* TaWMoRu (#216), neutral Ta vacancy defect, 32-atom simulation cell: DFT (PBEsol) N(E) within ~0.4 eV of EF 0.575 states/eV per atom
* Bi2Sb2SeTe5, neutral Te vacancy (site 3 of 5) in a sheet, 20-atom cell: RPBE maximum local spin moment 0.007 Bohr magnetons
* InGa₃Al₂N₆ (#8), neutral Al vacancy defect (site 2 of 2), 36-atom supercell, referenced to the pure elements: DFT (PBEsol) E_f 9.32 eV
* GeSc₂Se₂Te₂ (#44), (0 1 0)-oriented surface, t_film = 8.7 Å: optB88-vdW E_surf 0.41 J/m²
* La₃YN₄ (#221): DFT (r2SCAN) formation energy -1.64 eV per atom
* VMoPt₄ (#12): MACE-MPA-0 (machine-learned potential) incompressibility 268 GPa
* SrBaNb₂O₆ (#123), F substituting for O (site 2 of 2), doped with 8.33% fluorine: DFT (PBEsol) N(E) within ~0.4 eV of EF 0.255 states/eV per atom
* Sn₅ZnO₆ (#25), two-dimensional crystal, 1-layer: vdW-DF (remark: doubtful: it includes the strain energy of another functional's geometry) formation energy -1.22 eV per atom
* Ni₂GeSi (#11), (0 1 0)-oriented surface, t_film = 8.5 Å: MACE-MPA-0 (machine-learned potential) E_surf 1.56 J/m²
* Ta₃NbP₄ (#5): DFT-LDA formation energy -1.07 eV per atom
* B2 YAu (#221), (1 1 0)-oriented surface, t_film = 10.2 Å: DFT (PBE) E_surf 0.93 J/m²
* GeBiSbTe4, neutral Ge-on-Te antisite (next to 3 Bi and 3 Sb) in a sheet, 28-atom cell, from the pure elements: DFT (PBEsol) E_f 1.49 eV